{"formula": "substitutional Pt at a site 3.0 Å below the Ru(10-10) surface", "xc": "BEEF-vdW on rescaled rev-vdW-DF2 geometries", "remark": "the same calculation in rev-vdW-DF2 missed its lab check on pure metals", "substitution energy E_sub (Pt on the Ru site, elemental solid reference states) [eV]": 0.17, "E_segr from a like site at 4.6 Å depth to this site (negative if exothermic) [eV]": 0.19}
{"formula": "Ba-doped polar orthorhombic Hf0.5Zr0.5O2 (Pca2₁) with Ba on 6.25% of cation sites and charge-compensating vacancies on 3.12% of O sites", "case": "(001) growth plane, +2% biaxial strain, disorder represented by a single quasi-random Hf15Zr15Ba2O62 supercell", "xc": "r2SCAN+rVV10", "V/N_cation [Å^3]": 35.13, "mean anion polar displacement (fluorite reference) [Å]": 0.265, "in-plane film stress, averaged over the two in-plane directions (tensile > 0) [GPa]": 7.0}